First-principles data

| crystal | symmetry | functional | result |
|---|---|---|---|
| C10H16O | No. 4 | r²SCAN+rVV10 | ΔE(VB1–VB2) 0.00 eV |
| CaYCu4 | No. 71 | DFT-r2SCAN | free-carrier plasma frequency 4.93 eV; rms Fermi velocity ⟨v_F²⟩^(1/2) 5.41 ×10⁵ m/s; resistivity–mean free path product (ρλ) 12.5 ×10⁻¹⁶ Ω m²; lowest Drude plasma frequency 4.23 eV; maximum Drude plasma frequency 5.60 eV; ρ × λ (best axis) 10.2 ×10⁻¹⁶ Ω m² |
| Ba6RhAgAu2 | R3 | DFT-r2SCAN | elastic stiffness constant C11 29.2 GPa; elastic stiffness constant C12 14.4 GPa; elastic stiffness constant C13 13.3 GPa; elastic stiffness constant C33 26.9 GPa; elastic stiffness constant C44 10.9 GPa; elastic stiffness constant C14 -0.8 GPa |
| SrFe4P12 | No. 204 | DFT-r2SCAN | V_zz at the Sr nucleus 0.00 ×10²¹ V/m²; V_zz at the Fe nucleus 3.48 ×10²¹ V/m²; Fe quadrupolar asymmetry parameter η_Q 0.00; V_zz at the P nucleus -5.46 ×10²¹ V/m²; P quadrupolar asymmetry parameter η_Q 0.73 |
| LuPd2Si2 | No. 139 | DFT-r2SCAN | n(Lu 5d) per atom summed over filled states 2.1; centroid of the occupied Lu 5d PDOS (E_F = 0) -2.99 eV; n(Lu 4f) per atom summed over filled states 14; centroid of the occupied Lu 4f PDOS (E_F = 0) -5.22 eV; n(Pd 4d) per atom summed over filled states 9.3; centroid of the occupied Pd 4d PDOS (E_F = 0) -4.08 eV |
| La2TiZnAs2O2 | No. 115 | DFT-r2SCAN | maximum ρλ over the transport axes 493 ×10⁻¹⁶ Ω m² |
| MnFeAs | No. 62 | DFT-r2SCAN | first-neighbor distance r(Fe–As) 2.42 angstrom; first-neighbor distance r(Mn–As) 2.56 angstrom |
| Tl5GaCl6 | No. 12 | r²SCAN+rVV10 | mean atoms-in-molecules (AIM) basin volume for Tl 31.8 Å^3; mean atoms-in-molecules (AIM) basin volume for Ga 24.2 Å^3; mean atoms-in-molecules (AIM) basin volume for Cl 31.8 Å^3 |